Simulation summary

Compound  System  Theory  Remark  IR intensity per cell from the dynamic dipole normal to the surface [km/mol]
Si(100)-(2×1), with one H on each dimer atom  band of the skeletal bend at Si bonded to B and three Si (mixed with the torsion of BH2 bonded to B; motion of the slab's own bonds; one mode per cell) at the reacting site after the step Si-H* + B2H6 → Si-B2H5* + H2, 1.2 nm² cell  GGA-PBEsol  not checked against measurements; the product may have lower forms  0.1
amorphous SiO2 surface model (OH coverage = 4.1 nm⁻²)  band of the bend of OH bonded to Si (mixed with the motion of the slab's own bonds; the lower in wavenumber of 2 such; one mode per cell) at the reacting site before the step O-H* + SiHCl3 → O-SiHCl2* + HCl, slab model with a cell area of 1.5 nm²  rev-vdW-DF2  not checked against measurements; one small patch, and a learned potential made the glass; less sure, as it couples to atoms that were held  20